AM05 run on NbMo (Cmmm), (010) surface, 9.2 Å film finished: density of states within about 0.2 eV of the Fermi energy = 0.901 states/eV per atom
GGA-PBEsol run on ZrSeTe (#156), two-dimensional structure, thickness of 2 layers finished: density of states within about 0.2 eV of the Fermi energy = 0.259 states/eV per atom